Compound & Space group & Case & Functional & Remark & Result \\
\hline
wurtzite-phase ZnO(10$\bar{1}$0) carrying 3.0 terminal OH/nm², 3.0 bridging OH/nm² and 3.0 H$_2$O/nm² & - & reaction O-H* + AlMe2(OiPr) → O-AlMe(OiPr)* + CH4 (first ligand exchange), A = 1.34 nm² per surface cell & r2SCAN+rVV10 & - & ΔZPE‡ (transition state minus adsorbed state) -0.11 eV; ZPE(TS) − ZPE(separated reactants) -0.05 eV; ZPE shift of the initial-state adsorption energy (before reaction) 0.06 eV; zero-point energy correction to the reaction energy from the separated reactants to the separated products -0.01 eV \\
ZnEt2 adsorbed on bare rutile GeO2(110) & - & coverage 0.93 per nm², reacted: split into ZnC2H5 (on O) and C2H5 (on Ge), 1 Zn-C bond opened & rev-vdW-DF2//r2SCAN+rVV10 & not checked against measurements; depends on the slab's thickness; other products may be lower & reactive adsorption energy E$_{ads}$ vs. gas-phase adsorbate (more negative = stronger binding) -2.62 eV \\
first saddle point for H$_3$O⁺ acid hydrolysis of the Si-N bond of Si(OH)$_3$-NHSiH$_3$, a cluster model of silicon nitride, in water & - & 6 further explicit waters, etchant at 1 mol/L, associative path; at this point: Si-O forms & ωB97M-V/SMD//B3LYP-D4 & - & Wiberg bond order (WBO) of the silicon–nitrogen bond to the leaving group 0.49; intrinsic atomic orbital (IAO) charge on the Si center 1.88 e; IAO charge on the leaving N -0.95 e; Wiberg bond index of the forming Si–O bond 0.24 \\
a single Cr adatom at a close-packed step of Cu(100) & - & - & transition-state theory on RPBE with r2SCAN+rVV10's prefactor & the same calculation in r2SCAN+rVV10 missed its lab check on barriers; the prefactor is assumed, and may be tenfold off & rate constant k(25 °C) per path for descent of the step by the exchange mechanism 9300 s⁻¹; rate constant k(100 °C) per path for descent of the step by the exchange mechanism 480000 s⁻¹; rate constant k(250 °C) per path for descent of the step by the exchange mechanism 4.3e+07 s⁻¹; rate constant k(400 °C) per path for descent of the step by the exchange mechanism 5.3e+08 s⁻¹ \\
α-Al2O3 & R-3c & Tc on Al's site, charge +2, spin 1, about C1 symmetry, nucleus: O with 1 Tc at 1.87 Å and 3 Al at 1.91 to 2.11 Å, 1.87 Å from the atom with the most spin & PBEsol on HSE06 geometries & the sign means little, as η is near 1 & nuclear quadrupole coupling constant of ¹⁷O 2.66 MHz \\
wurtzite AlN & P63mc & Be on Al's site next to C on N's site, charge -1, spin 1/2, about C3v symmetry, nucleus: Al with 4 N at 1.89 to 1.93 Å, 2.94 Å from the atom with the most spin & HSE06 & - & e²qQ/h of ²⁷Al 4.04 MHz; nuclear quadrupole coupling asymmetry η 0.00; spin density integrated over the atom's Voronoi cell 0.005 electrons; p contribution to the site's PAW-sphere spin magnetisation -0.002 electrons; integrated d spin density inside the atomic PAW sphere 0.001 electrons \\
SiH$_2$CH$_3$ adsorbed on the Cl-precovered (8.0 nm⁻²), Si-terminated (112) surface of tetragonal WSi$_2$ & - & in-plane cell area 1.24 nm² & RPBE//rev-vdW-DF2 & the same calculation in rev-vdW-DF2 missed its lab check on clean surfaces; the surface itself rearranges; the layer rearranges into a higher form than its reference, and a lower one may exist; the layer has a lower arrangement that the search missed; may include a further rebuilding of the surface & formation energy E$_f$ with respect to gaseous CH$_4$, SiH$_4$ and H$_2$ 1.15 eV \\
clean (110) surface of tantalum & - & band of the skeletal bend at CH bonded to two C and Ru (mixed with the skeletal bend at Ru bonded to five C and four Ta; bend of CH bonded to two C and Ru; the higher in wavenumber of 2 such; 2 modes per cell) at the reacting site after the step RuCp2 → Ru(C5H5)* + C5H5*, in-plane cell area of 1.2 nm² & r2SCAN+rVV10 & such values missed their lab check in r2SCAN+rVV10; the product may have lower forms & minimum harmonic wavenumber among the band's modes 836 1/cm; harmonic wavenumber of the highest mode in the band 841 1/cm \\
aqueous Hf–O cleavage intermediate of HfF$_3$-OHf(OH)$_3$ (cluster model for HfO$_2$) with HF as the attacking reagent & - & 3 further explicit waters, etchant at 1 mol/L, a path on which the metal first binds the new group; at this point: with the bond whole and a new group other than water on the metal & B3LYP-D4/C-PCM & - & Hf–O(leaving group) distance 2.165 angstrom \\
polar orthorhombic (Pca21) Hf$_{0.5}$Zr$_{0.5}$O$_2$ with Sr on 3.12% of the cation sites and compensating vacancies on 1.56% of the O sites & - & biaxially strained (+1%) (111) film, single Zr$_{16}$Hf$_{15}$SrO$_{63}$ SQS, coherent polarization reversal, O-crossing path through Pbcm (cation planes traversed) & LDA & the same calculation in r2SCAN+rVV10 missed its lab check; real films switch at far lower fields & intrinsic coercive field from the maximum slope of the switching path, forward 20.0 MV/cm; backward intrinsic coercive field (maximum-slope estimate from the switching path) 17.7 MV/cm \\
amorphous indium-gallium oxide (1:5 In:Ga) & - & O atom (bonded to 4 Ga; 2.80 Å from the defect) at interstitial H (charge -1; as a hydroxyl; nearest metals Ga at 2.3 Å, Ga at 2.7 Å, Ga at 2.7 Å, Ga at 2.7 Å and In at 2.8 Å) & LAK on r2SCAN geometries & such values missed their lab check; a learned potential made the glass; metals trap two of the electrons, and in HSE06 such forms are almost never as stable as charge +1; includes a lasting rearrangement of the glass & ¹⁷O quadrupole coupling C_Q (eQV_zz/h) -2.24 MHz \\
Ga1 N1 & - & Ca$_\text{Ga}$–Mg$_\text{Ga}$ complex, charge -1, spin 1/2, about Cs symmetry, nucleus: Ga with 4 N at 1.93 to 1.95 Å, 4.65 Å from the atom with the most spin, mean of 2 alike & DD-PBE0 on HSE06 geometries & - & C$_Q$(⁶⁹Ga) -3.62 MHz; spin density integrated over the atom's Voronoi cell 0.003 electrons \\